Calculated properties

bare Rh(111), reaction Et* + H* → C2H6 (ligand's removal by adsorbed hydrogen; following C2H6 → Et* + H*), 0.99 nm² cell / RPBE//r2SCAN+rVV10 (remark: not checked against measurements; its electronic state is in doubt; r2SCAN+rVV10's magnetism here may be an artefact) / reaction energy (to the separated products): -0.80 eV / reaction energy (to the adsorbed products, before desorption): -0.49 eV / desorption energy of the gaseous product: -0.30 eV
wurtzite GaN with Li on 2.08% of the cation sites and Ti on 4.17% of the cation sites, stress-free, one quasi-random Ga45Ti2LiN48 cell / HSE06 (remark: not checked against measurements) / lattice constant a: 3.191 Å / lattice constant c: 5.175 Å
clean Ru(0001) surface, O atom (in CO; bonded to C) of the adsorbed product of the step Ni(CO)4 → Ni(CO)3* + CO*, surface concentration Γ = 0.99 nm⁻² / PBEsol ΔSCF on r2SCAN+rVV10 geometries (remark: its lab check passed, but had no case like this; the product may have lower forms) / core-level O 1s binding energy (from the Fermi level, calibrated to one measured line): 531.73 eV
anatase-type TiO2 containing 1 oxygen vacancy and 2 Ti-site Y for every 16 formula units, lowest-energy configuration in the search, zero-stress geometry, symmetry P1, a ≤ b along the parent anatase axes, single-domain crystal at constant strain, 0 K / r2SCAN+rVV10 with PBEsol's Born charges and ε∞ (remark: this method missed its lab check; the anatase cell is probably only metastable; functionals disagree on whether it's polar; the cell is polar, so this may be a frozen ferroelectric's response) / mean static permittivity: 41.2 / static permittivity along a: 53.1 / static permittivity along b: 44.3 / static permittivity along c: 26.2
Re (rhenium) in P63/mmc, Zr solute atom at an Re lattice site near the I2 SF on (0001) / r2SCAN / Bader charge of Zr (on the site nearest the fault plane): 1.55 e / distance from Zr to its nearest atom (on the site nearest the fault plane): 2.838 Å / Bader charge of Zr (far from the fault): 1.51 e / distance from Zr to its nearest atom (far from the fault): 2.825 Å / relaxation volume (far from the fault): 6.9 Å³
the gas-phase dissociation SnCl3(NiPr2) → SnCl3 + NiPr2 / B2GP-PLYP-D3(BJ)//ωB97X-D3(BJ) (remark: not checked against measurements) / bond dissociation energy at 0 K: 2.61 eV
CaPd5 in P6/mmm, (10-10) top surface, current along [0001], single crystal with fully diffuse surfaces / r2SCAN + a Boltzmann size-effect model (remark: not checked against measurements; its bulk resistivity comes from a calculation that missed its lab check) / square-wire resistivity at 295 K (5 nm wide): 25.1 μΩ cm / square-wire resistivity at 295 K (10 nm wide): 20.8 μΩ cm / square-wire resistivity at 295 K (20 nm wide): 18.5 μΩ cm
Si-N bond breaking by HF2⁻(aq) in SiCN modeled as a Si(OH)3-N(CH3)2 cluster, associative pathway, 3 additional explicit waters, etchant concentration 1 mol/L / ωB97M-V/SMD//B3LYP-D4 (remark: this method missed its lab check; the change with temperature is unreliable; ωB97M-V's Si-N barriers are far below those from measured etch rates) / Gibbs energy barrier at 80 °C (largest rise from the reactants or any minimum reached first): 26.6 kJ/mol / log10 of the Eyring rate per bond in s⁻¹ (80 °C, 1 mol/L of etchant): 8.9
Ge in place of one Pt atom in the top plane of the Pt(111) surface / rev-vdW-DF2 / height of Ge above the clean surface's top atoms: -0.04 Å / displacement of Ge from the lattice site: 0.04 Å / distance from Ge to the nearest Pt: 2.74 Å / Bader charge of Ge: 0.64 e / largest displacement of a host atom: 0.04 Å
α-aluminum oxide, Al monovacancy (V_{Al}), total magnetic moment 2 μB for q = -1 and 1 μB for q = -2, metastable configuration at q = -1 / DD-r2SCAN + one-dimensional multiphonon theory with HSE06 coupling (remark: from an extrapolated curve; near or past the s-wave limit, so it only shows fast capture; such values missed their lab check badly, and real capture can be far faster) / direct multiphonon capture cross-section at 300 K (hole capture at charge -2): 1.8e-15 cm²
the reaction iPr-amd* + H2O* → HiPr-amd* + OH* on Co(0001), HiPr-amd: N,N'-diisopropylacetamidine, iPr-amd: N,N'-diisopropylacetamidinate / harmonic transition-state theory on r2SCAN+rVV10//rev-vdW-DF2 (remark: the same calculation in rev-vdW-DF2 missed its lab check on barriers) / log10 of the forward rate constant in s⁻¹ (200 °C, per site at unit coverages): 8.7 / log10 of the forward rate constant in s⁻¹ (300 °C, per site at unit coverages): 9.1 / log10 of the forward rate constant in s⁻¹ (400 °C, per site at unit coverages): 9.3 / log10 of the backward rate constant in s⁻¹ (300 °C, per site at unit coverages): 8.9
Y-doped wurtzite AlN with Y on 33.3% of cation sites, (0001) film, εxx = εyy = -3%, single SQS cell (Al32Y16N48), single ferroelectric domain / r2SCAN+rVV10 (remark: not checked against measurements) / piezoelectric constant e33: 1.34 C/m² / piezoelectric constant e31: -0.96 C/m² / piezoelectric constant e15: -0.79 C/m² / piezoelectric constant e31,f of a clamped film: -1.60 C/m²